First-principles data

r2SCAN gives the (10-10) surface of MnPd5 (space group P-62m) a surface energy per unit area of 1.75 J m⁻². r2SCAN gives MnCo5Ga2 (space group P4/mmm) a compression modulus of 188 GPa. r2SCAN predicts that the (20-21) surface of CaMg2As2 (space group P-3m1) has a surface energy per unit area of 0.80 J m⁻². r2SCAN predicts that AgCd2F5 (space group P3m1) has a net magnetization of 0.00 μB per atom. r2SCAN gives the η-carbide Mo3Co3C (110) surface a surface energy per unit area of 2.86 J m⁻². r2SCAN predicts that the (101) surface of Th2NiC (space group Cmcm) (no spin) has an electron work function of 2.89 eV. r2SCAN predicts that NbCo2Ni (space group R-3m) (remark: the magnetic order is undecided) has a net magnetization of 0.24 μB per atom. r2SCAN gives the (11-20) surface plane of LiAsO3 (lithium metaarsenate) (space group R3c) a surface energy per unit area of 0.83 J m⁻². r2SCAN with spin-orbit coupling in second variation predicts that Fe4Al3 (space group I4/mmm) has a r2SCAN orbital moment on the atom with the largest magnetic moment of 0.051 Bohr magnetons. PBEsol+DMFT at 600 K with a fixed double counting gives PrMn2Si2 (space group I4/mmm) (remark: 4f levels left out; 4f moments left out) a minimum of the magnetic-ion character at the VBM and at the CBM (DMFT, 0 if gapless or if the gap is set by a wide band) of 0.00 % and a mean long-time local moment on manganese in dynamical mean-field theory of 2.93 Bohr magnetons. a learned potential, at 300 K with vibrations, on a structure that the potential relaxed and DFT didn't predicts that CuAlTeS (space group Cc) has a vibrationally corrected equilibrium volume at room temperature (machine learning interatomic potential) of 22.48 Å^3/atom. r2SCAN predicts that Nb6W5Rh (space group Immm) has an average volume per atom of 16.7 Å^3/atom.